Ru2B3 (P63/mmc); SOGGA11; density of states within about 0.4 eV of the Fermi level 0.206 states/eV per atom
Co3Ir3Ru (P63/m), neutral missing Ru atom (V_{Ru}), supercell of 28 atoms; GGA-PBEsol; density of states within about 0.4 eV of the Fermi level 1.385 states/eV per atom; spin polarisation near the Fermi level 2.96 %; largest spin moment on one atom 1.174 μB
Mo7Nb (R-3m), neutral Mo on the Nb site (Mo_{Nb}), supercell of 32 atoms; r2SCAN+SOC; density of states within about 0.4 eV of the Fermi level 0.533 states/eV per atom
AuInBaGe2 (I4mm), Sn at the Ge position (Sn_{Ge}), 1/10 substitution; GGA-PBEsol; density of states within about 0.4 eV of the Fermi level 0.359 states/eV per atom
MgNiSi3 (C2/m); r²SCAN; density of states within about 0.4 eV of the Fermi level 0.230 states/eV per atom
Ti2NbB4 (Immm); HSE; density of states within about 0.4 eV of the Fermi level 0.216 states/eV per atom
Au2InSb (Pmmn), Pb at the In position (Pb_{In}), with 25% lead; r2SCAN+rVV10; density of states within about 0.4 eV of the Fermi level 0.379 states/eV per atom
Al7Ag5Y (C2); r2SCAN+rVV10+SOC; density of states within about 0.4 eV of the Fermi level 0.240 states/eV per atom
CuAu2Ti (P4/mmm), Pd at the Au position (Pd_{Au}), 1/16 substitution; HSE; density of states within about 0.4 eV of the Fermi level 0.372 states/eV per atom; spin polarisation near the Fermi level 16.55 %; net spin moment of the cell 7.633 μB; largest spin moment on one atom 0.827 μB
Au7Pd (Fm-3m), Cd at the Pd position (Cd_{Pd}), 1/4 substitution; HSEsol; density of states within about 0.4 eV of the Fermi level 0.233 states/eV per atom
Rh5IrWV (Amm2); WC; density of states within about 0.4 eV of the Fermi level 0.676 states/eV per atom
W2TaTi2N5 (P3m1), neutral W on the Ti site (W_{Ti}) (site 2 of 2), supercell of 40 atoms; GGA-PBEsol; density of states within about 0.4 eV of the Fermi level 0.383 states/eV per atom
Ir2Nb2Ca (I4/mmm), Ta at the Nb position (Ta_{Nb}), 1/10 substitution; r2SCAN+SOC; density of states within about 0.4 eV of the Fermi level 0.494 states/eV per atom
MoZrN2 (P-6m2), F at the N position (F_{N}) (next to 3 Mo and 2 Zr), 1/16 substitution; LDA; density of states within about 0.4 eV of the Fermi level 0.438 states/eV per atom
WTe2 (Pnma); LDA; density of states within about 0.4 eV of the Fermi level 0.281 states/eV per atom
Co2Al5 (P63/mmc), Sn substituting for Co (12-fold site), 1 in 8; OFR2; density of states within about 0.4 eV of the Fermi level 0.374 states/eV per atom